Computed values

Within HSEsol, a freestanding sheet of GeI2 (No. 186) (thickness 1 layer) is found to have a mean electron effective mass of 0.22 electron masses. Within GGA-PBEsol, a V(Sb)^0 center (8-fold site) in Au7Sb3 (No. 2) (periodic cell with 30 atoms) is found to have a density of states within about 0.4 eV of the Fermi level of 0.383 states/eV per atom. ZrTi2NiSi4 (Pm) was studied in r2SCAN+rVV10, where its density of states within about 0.4 eV of the Fermi level equals 0.541 states/eV per atom. Within HSE, the (100) surface plane of Cs2SnCl4Br2 (No. 139) (d_slab = 11.3 Å) is found to have a calculated smallest direct gap of 3.610 eV. A V(Tl)^0 center (site 2 of 2) in AuTlSb (No. 33) (vs. pure elements, 24 atoms/cell) was studied in N12 (remark: doubtful: it includes the strain energy of another functional's geometry), where its formation energy equals 0.5 eV. Within r²SCAN, an In(Mo) center (site 1 of 2) in Mo2VSnS8 (No. 156) (on 1 of 6 sublattice sites) (remark: doubtful: it includes the strain energy of another functional's geometry) is found to have a substitution energy of 3.9 eV. A Pb(Al) center in YGaAl2 (No. 123) (on 1 of 16 sublattice sites) was studied in r²SCAN, where its density of states within about 0.4 eV of the Fermi level equals 0.336 states/eV per atom. Within r²SCAN, the (11-20) surface plane of Sr2PtAl (No. 160) (d_slab = 6.5 Å) is found to have a density of states within about 0.2 eV of the Fermi level of 0.793 states/eV per atom.